Ru(0001)-(2×2) with 0.25 ML of O in hcp sites, C atom (bonded to 2 H and 2 C; one of 2 alike) of intact adsorbed (benzene)(1,3-cyclohexadiene)ruthenium, θ = 0.99 nm⁻²
functional: r2SCAN on r2SCAN+rVV10 geometries
remark: partly dissociated, with a bond stretched by over 18%; at best metastable, as a reacted form is lower
net Bader charge of the carbon atom in the ground state: 0.03 e
Bader electrons gained by the adsorbate upon core-hole creation (overestimates the charge transfer): 0.70

aqueous cleavage of the Si-N bond of Si(SiH3)(NH2)2-NHSiH3 (a cluster model of silicon-rich nitride) by HF with H3O⁺, 3 additional explicit water molecules, 1 M preassociated etchant, associative pathway
functional: ωB97M-V/SMD//B3LYP-D4
remark: this method missed its lab check; probably overstates the barrier, as another protonated group would leave first; ωB97M-V's Si-N barriers are far below those from measured etch rates
contribution of the gas-phase electronic energy to Δ‡G at T = 25 °C: 58.5 kJ mol⁻¹
continuum solvation correction ΔΔG_solv to the free-energy barrier at 25 °C: -21.3 kJ mol⁻¹
ZPE part of the Gibbs barrier (25 °C): -6.0 kJ mol⁻¹
thermal contribution to the activation enthalpy (excluding zero-point energy) at 25 °C: -7.1 kJ mol⁻¹
−TΔS‡ at 25 °C: 14.9 kJ mol⁻¹

hexagonal N1 Ta1 (P-6m2), migration of the Sn interstitial
functional: DFT (r2SCAN)
remark: not checked against measurements; a lower path may be missing
E_m in the (001) plane: 4.48 eV
upper bound on the migration barrier for three-dimensional diffusion: 4.99 eV
dissolution energy of Sn at the rate-limiting saddle point (reference: bulk tin): 19.54 eV
activation energy for migration as a true interstitial, with no stop on a host atom's site: 2.82 eV

amorphous oxide with a metal composition of In:Ga:Zn = 5:1:6, Ga atom (bonded to 4 O; 3.55 Å from the defect) at an O vacancy with one H 2.6 Å away (charge -1; as H on metal; the missing O was bonded to 2 In and 2 Zn; the metals nearest to the vacant site are In at 1.6 Å, In at 1.9 Å, Zn at 2.6 Å, Zn at 2.7 Å and Zn at 2.9 Å)
functional: LAK on r2SCAN geometries
remark: such values missed their lab check; a learned potential made the glass; it may ionize in a larger cell; metals trap two of the electrons, and in HSE06 such forms are almost never as stable as charge +1
⁷¹Ga C_Q: -11.7 MHz

amorphous gallium zinc oxide (Ga:Zn = 1:2 in atomic ratio) with interstitial chlorine
functional: DFT (r2SCAN)
remark: a learned potential made the glass; not checked against measurements; a lower hop is often missed; one hop doesn't show how mobile it is
spread (standard deviation) across sites of the lowest one-hop diffusion barrier of Cl, charge -1: 0.36 eV

diamond cubic Si (Fd-3m), B on Si's site next to N on Si's site, net spin 0 μB at charge 0 and 1 μB at charge -1
functional: HISS
remark: such barriers missed their lab check, and real ones can be far lower
height of the crossing point above the initial-state minimum in the configuration coordinate diagram, electron capture at q = 0: 0.07 eV
electron capture barrier from Marcus theory (initial charge state 0): 0.04 eV

tetragonal Al2 Cu1 (I4/mcm), vacancy-mediated Ir diffusion, begun from Ir on an Al site and an Al vacancy, lowest pair configuration with Ir relocated to an Cu site
functional: RPBE on r2SCAN geometries
remark: the same calculation in r2SCAN missed its lab check; a lower, disordered structure isn't counted
extrinsic diffusion activation energy (fixed vacancy concentration): 0.62 eV

α-cristobalite SiO2(101) with 4.9 NH2 per nm², etch step (*O)2SiF2 + HF(g) → (*O)SiF3 + *OH (HF breaking the Si-O back bond; once the site has reacted with 1 HF), 1.63 nm² cell
functional: RPBE//r2SCAN+rVV10
remark: r2SCAN+rVV10 missed its lab check on barriers; the surface is metastable, as it has a lower form
activation energy E_a with respect to the adsorbed reactant state: 1.59 eV
transition-state energy relative to the separated reactants: 1.29 eV
ΔE‡_rev: 0.78 eV